Relaxed structures from a DFT study of CH3Cl adsorbed on Hf/N-terminated HfN(100)

They can include metastable forms and reference structures, such as a clean host or a free molecule. Learned potentials proposed many of the starting structures, and made any amorphous part.

A slab (CClH3Hf40N40), relaxed in rev-vdW-DF2 with the first 40 atoms held:
85
Lattice="10.1277 0 0 0 10.1277 0 0 0 25" pbc="T T F"
N 0.01 0 6
Hf 5.074 0 6
N 3.048 1.013 6
Hf 8.112 1.013 6
Hf 1.023 2.026 6
N 6.087 2.026 6
Hf 4.061 3.038 6
N 9.125 3.038 6
N 2.035 4.051 6
Hf 7.099 4.051 6
Hf 0.01 5.064 6
N 5.074 5.064 6
Hf 3.048 6.077 6
N 8.112 6.077 6
N 1.023 7.089 6
Hf 6.087 7.089 6
N 4.061 8.102 6
Hf 9.125 8.102 6
Hf 2.035 9.115 6
N 7.099 9.115 6
Hf 0.01 0 8.265
N 5.074 0 8.265
Hf 3.048 1.013 8.265
N 8.112 1.013 8.265
N 1.023 2.026 8.265
Hf 6.087 2.026 8.265
N 4.061 3.038 8.265
Hf 9.125 3.038 8.265
Hf 2.035 4.051 8.265
N 7.099 4.051 8.265
N 0.01 5.064 8.265
Hf 5.074 5.064 8.265
N 3.048 6.077 8.265
Hf 8.112 6.077 8.265
Hf 1.023 7.089 8.265
N 6.087 7.089 8.265
Hf 4.061 8.102 8.265
N 9.125 8.102 8.265
N 2.035 9.115 8.265
Hf 7.099 9.115 8.265
N 0.009 0 10.549
Hf 5.072 0.002 10.529
Hf 8.11 1.01 10.53
Hf 1.024 2.025 10.53
Hf 4.063 3.039 10.528
Hf 7.101 4.048 10.527
Hf 0.016 5.073 10.535
Hf 3.039 6.081 10.535
N 1.023 7.089 10.542
Hf 6.087 7.09 10.529
Hf 9.134 8.098 10.538
Hf 2.03 9.105 10.537
N 3.046 1.01 10.558
N 6.087 2.026 10.554
N 9.127 3.041 10.556
N 2.036 4.051 10.558
N 5.072 5.066 10.557
N 8.113 6.076 10.555
N 4.061 8.102 10.555
N 7.102 9.112 10.557
Hf 0.009 0.006 12.705
Hf 3.052 1.015 12.717
Hf 6.088 2.024 12.715
Hf 9.124 3.037 12.713
Hf 2.036 4.045 12.716
Hf 5.075 5.063 12.713
Hf 8.11 6.076 12.711
Hf 4.065 8.102 12.713
Hf 7.096 9.117 12.716
N 5.074 0 12.85
N 4.062 3.038 12.849
N 7.1 4.051 12.848
N 0.003 5.056 12.839
N 3.06 6.075 12.838
Hf 1.025 7.084 12.752
N 8.112 1.013 12.851
N 1.023 2.026 12.85
N 6.086 7.089 12.85
N 9.12 8.104 12.851
N 2.038 9.119 12.851
Cl 1.063 6.979 15.517
H 9.645 8.789 15.687
H 1.245 9.351 15.682
C 0.526 8.627 16.085
H 0.532 8.613 17.179

A slab (CClH3Hf40N40), relaxed in rev-vdW-DF2 with the first 40 atoms held:
85
Lattice="10.1277 0 0 0 10.1277 0 0 0 25" pbc="T T F"
N 0.01 0 6
Hf 5.074 0 6
N 3.048 1.013 6
Hf 8.112 1.013 6
Hf 1.023 2.026 6
N 6.087 2.026 6
Hf 4.061 3.038 6
N 9.125 3.038 6
N 2.035 4.051 6
Hf 7.099 4.051 6
Hf 0.01 5.064 6
N 5.074 5.064 6
Hf 3.048 6.077 6
N 8.112 6.077 6
N 1.023 7.089 6
Hf 6.087 7.089 6
N 4.061 8.102 6
Hf 9.125 8.102 6
Hf 2.035 9.115 6
N 7.099 9.115 6
Hf 0.01 0 8.265
N 5.074 0 8.265
Hf 3.048 1.013 8.265
N 8.112 1.013 8.265
N 1.023 2.026 8.265
Hf 6.087 2.026 8.265
N 4.061 3.038 8.265
Hf 9.125 3.038 8.265
Hf 2.035 4.051 8.265
N 7.099 4.051 8.265
N 0.01 5.064 8.265
Hf 5.074 5.064 8.265
N 3.048 6.077 8.265
Hf 8.112 6.077 8.265
Hf 1.023 7.089 8.265
N 6.087 7.089 8.265
Hf 4.061 8.102 8.265
N 9.125 8.102 8.265
N 2.035 9.115 8.265
Hf 7.099 9.115 8.265
Hf 5.078 0.01 10.535
Hf 8.102 1.018 10.538
Hf 1.022 2.025 10.529
N 6.086 2.025 10.54
Hf 4.071 3.032 10.534
N 9.126 3.039 10.549
Hf 7.095 4.041 10.538
Hf 0.007 5.066 10.53
Hf 3.045 6.075 10.527
Hf 6.087 7.089 10.529
Hf 9.127 8.104 10.528
Hf 2.037 9.113 10.528
N 0.007 0.002 10.558
N 3.048 1.012 10.558
N 2.038 4.049 10.556
N 5.073 5.064 10.554
N 8.109 6.074 10.557
N 1.023 7.089 10.555
N 4.064 8.104 10.557
N 7.1 9.115 10.554
Hf 3.042 1.012 12.716
Hf 9.13 3.039 12.705
Hf 2.034 4.052 12.713
Hf 5.073 5.065 12.712
Hf 8.114 6.08 12.716
Hf 1.021 7.089 12.715
Hf 4.06 8.101 12.713
Hf 7.098 9.112 12.712
Hf 0.011 10.125 12.717
N 1.023 2.025 12.849
Hf 6.08 2.023 12.752
N 4.052 3.046 12.838
N 3.048 6.076 12.848
N 6.085 7.09 12.85
N 9.125 8.102 12.849
N 2.035 9.114 12.849
N 5.071 10.115 12.838
N 8.117 1.01 12.853
N 7.1 4.056 12.853
N 0.01 5.064 12.851
Cl 5.97 1.98 15.513
H 8.345 1.822 15.683
H 7.764 3.543 15.693
C 7.614 2.532 16.087
H 7.598 2.52 17.182

A slab (CClH3Hf40N40), relaxed in rev-vdW-DF2 with the first 40 atoms held:
85
Lattice="10.1277 0 0 0 10.1277 0 0 0 25" pbc="T T F"
N 0.01 0 6
Hf 5.074 0 6
N 3.048 1.013 6
Hf 8.112 1.013 6
Hf 1.023 2.026 6
N 6.087 2.026 6
Hf 4.061 3.038 6
N 9.125 3.038 6
N 2.035 4.051 6
Hf 7.099 4.051 6
Hf 0.01 5.064 6
N 5.074 5.064 6
Hf 3.048 6.077 6
N 8.112 6.077 6
N 1.023 7.089 6
Hf 6.087 7.089 6
N 4.061 8.102 6
Hf 9.125 8.102 6
Hf 2.035 9.115 6
N 7.099 9.115 6
Hf 0.01 0 8.265
N 5.074 0 8.265
Hf 3.048 1.013 8.265
N 8.112 1.013 8.265
N 1.023 2.026 8.265
Hf 6.087 2.026 8.265
N 4.061 3.038 8.265
Hf 9.125 3.038 8.265
Hf 2.035 4.051 8.265
N 7.099 4.051 8.265
N 0.01 5.064 8.265
Hf 5.074 5.064 8.265
N 3.048 6.077 8.265
Hf 8.112 6.077 8.265
Hf 1.023 7.089 8.265
N 6.087 7.089 8.265
Hf 4.061 8.102 8.265
N 9.125 8.102 8.265
N 2.035 9.115 8.265
Hf 7.099 9.115 8.265
Hf 8.111 1.016 10.527
Hf 1.021 2.024 10.528
Hf 4.06 3.039 10.529
Hf 7.102 4.054 10.53
Hf 0.012 5.062 10.528
N 5.075 5.063 10.549
Hf 3.054 6.087 10.538
Hf 6.077 7.094 10.538
N 4.061 8.103 10.54
Hf 9.124 8.102 10.529
Hf 2.045 9.11 10.535
Hf 5.068 10.118 10.534
N 3.048 1.013 10.558
N 6.084 2.023 10.556
N 9.125 3.038 10.555
N 2.038 4.054 10.558
N 8.11 6.08 10.557
N 1.023 7.089 10.554
N 7.099 9.116 10.554
N 0.012 10.125 10.557
Hf 0.009 0.001 12.713
Hf 3.048 1.019 12.717
Hf 6.088 2.027 12.713
Hf 9.124 3.039 12.715
Hf 2.032 4.05 12.717
Hf 5.075 5.059 12.705
Hf 8.115 6.075 12.716
Hf 1.02 7.09 12.712
Hf 7.101 9.116 12.711
N 5.081 0.009 12.838
N 8.112 1.013 12.848
N 1.022 2.026 12.849
N 4.061 3.038 12.85
N 0.01 5.064 12.849
Hf 4.059 8.108 12.752
N 9.125 8.103 12.85
N 2.023 9.117 12.839
N 7.1 4.051 12.851
N 3.046 6.072 12.853
N 6.092 7.089 12.853
Cl 4.025 8.218 15.514
H 3.848 5.845 15.685
H 5.574 6.411 15.686
C 4.566 6.57 16.085
H 4.56 6.587 17.18

A slab (CClH3Hf40N40), relaxed in rev-vdW-DF2 with the first 40 atoms held:
85
Lattice="10.1277 0 0 0 10.1277 0 0 0 25" pbc="T T F"
N 0.01 0 6
Hf 5.074 0 6
N 3.048 1.013 6
Hf 8.112 1.013 6
Hf 1.023 2.026 6
N 6.087 2.026 6
Hf 4.061 3.038 6
N 9.125 3.038 6
N 2.035 4.051 6
Hf 7.099 4.051 6
Hf 0.01 5.064 6
N 5.074 5.064 6
Hf 3.048 6.077 6
N 8.112 6.077 6
N 1.023 7.089 6
Hf 6.087 7.089 6
N 4.061 8.102 6
Hf 9.125 8.102 6
Hf 2.035 9.115 6
N 7.099 9.115 6
Hf 0.01 0 8.265
N 5.074 0 8.265
Hf 3.048 1.013 8.265
N 8.112 1.013 8.265
N 1.023 2.026 8.265
Hf 6.087 2.026 8.265
N 4.061 3.038 8.265
Hf 9.125 3.038 8.265
Hf 2.035 4.051 8.265
N 7.099 4.051 8.265
N 0.01 5.064 8.265
Hf 5.074 5.064 8.265
N 3.048 6.077 8.265
Hf 8.112 6.077 8.265
Hf 1.023 7.089 8.265
N 6.087 7.089 8.265
Hf 4.061 8.102 8.265
N 9.125 8.102 8.265
N 2.035 9.115 8.265
Hf 7.099 9.115 8.265
Hf 5.075 0.001 10.528
Hf 8.113 1.01 10.527
Hf 1.029 2.035 10.534
Hf 4.051 3.043 10.535
N 2.036 4.051 10.54
Hf 7.1 4.051 10.529
Hf 0.02 5.059 10.539
Hf 3.043 6.066 10.538
N 1.022 7.09 10.549
Hf 6.085 7.091 10.528
Hf 9.123 8.099 10.53
Hf 2.036 9.114 10.529
N 0.012 0.003 10.556
N 3.049 1.012 10.558
N 6.084 2.028 10.557
N 9.125 3.037 10.554
N 5.074 5.064 10.554
N 8.114 6.074 10.557
N 4.059 8.099 10.558
N 7.099 9.115 10.555
Hf 3.049 1.007 12.717
Hf 6.087 2.025 12.713
Hf 9.123 3.037 12.711
Hf 5.077 5.063 12.712
Hf 8.109 6.078 12.716
Hf 1.022 7.094 12.705
Hf 4.064 8.104 12.717
Hf 7.1 9.114 12.715
Hf 0.009 10.126 12.713
N 5.074 0 12.849
N 8.113 1.013 12.848
N 1.015 2.017 12.838
N 4.073 3.036 12.839
Hf 2.038 4.045 12.752
N 7.099 4.05 12.85
N 6.087 7.089 12.849
N 2.036 9.115 12.85
N 0.004 5.065 12.853
N 3.05 6.081 12.853
N 9.124 8.102 12.851
Cl 2.073 3.941 15.514
H 0.487 5.718 15.665
H 2.203 6.317 15.694
C 1.492 5.577 16.08
H 1.481 5.558 17.175

A slab (CClH3Hf40N40), relaxed in rev-vdW-DF2 with the first 40 atoms held:
85
Lattice="10.1277 0 0 0 10.1277 0 0 0 25" pbc="T T F"
N 0.01 0 6
Hf 5.074 0 6
N 3.048 1.013 6
Hf 8.112 1.013 6
Hf 1.023 2.026 6
N 6.087 2.026 6
Hf 4.061 3.038 6
N 9.125 3.038 6
N 2.035 4.051 6
Hf 7.099 4.051 6
Hf 0.01 5.064 6
N 5.074 5.064 6
Hf 3.048 6.077 6
N 8.112 6.077 6
N 1.023 7.089 6
Hf 6.087 7.089 6
N 4.061 8.102 6
Hf 9.125 8.102 6
Hf 2.035 9.115 6
N 7.099 9.115 6
Hf 0.01 0 8.265
N 5.074 0 8.265
Hf 3.048 1.013 8.265
N 8.112 1.013 8.265
N 1.023 2.026 8.265
Hf 6.087 2.026 8.265
N 4.061 3.038 8.265
Hf 9.125 3.038 8.265
Hf 2.035 4.051 8.265
N 7.099 4.051 8.265
N 0.01 5.064 8.265
Hf 5.074 5.064 8.265
N 3.048 6.077 8.265
Hf 8.112 6.077 8.265
Hf 1.023 7.089 8.265
N 6.087 7.089 8.265
Hf 4.061 8.102 8.265
N 9.125 8.102 8.265
N 2.035 9.115 8.265
Hf 7.099 9.115 8.265
Hf 5.074 -0.001 10.529
Hf 8.114 1.015 10.528
Hf 1.024 2.024 10.528
Hf 4.066 3.048 10.535
Hf 7.089 4.057 10.538
Hf 0.009 5.063 10.529
N 5.073 5.064 10.541
Hf 3.058 6.071 10.534
N 8.113 6.077 10.549
Hf 6.082 7.08 10.538
Hf 9.121 8.104 10.53
Hf 2.033 9.114 10.527
N 0.01 0 10.555
N 3.051 1.015 10.557
N 6.087 2.026 10.555
N 9.122 3.041 10.558
N 2.035 4.051 10.558
N 1.025 7.087 10.556
N 4.06 8.102 10.554
N 7.096 9.113 10.557
Hf 0.009 -0.001 12.715
Hf 3.047 1.012 12.713
Hf 6.085 2.023 12.713
Hf 9.127 3.035 12.717
Hf 2.03 4.051 12.716
Hf 8.117 6.077 12.705
Hf 1.021 7.091 12.713
Hf 4.059 8.104 12.711
Hf 7.101 9.118 12.716
N 5.073 0 12.85
N 8.112 1.012 12.849
N 1.022 2.025 12.849
N 4.059 3.026 12.838
N 0.01 5.064 12.849
Hf 5.068 5.061 12.752
N 3.04 6.084 12.838
N 2.035 9.114 12.848
N 7.104 4.049 12.854
N 6.087 7.095 12.852
N 9.125 8.103 12.851
Cl 4.956 5.033 15.515
H 7.328 4.84 15.69
H 6.774 6.57 15.688
C 6.607 5.563 16.088
H 6.588 5.559 17.183
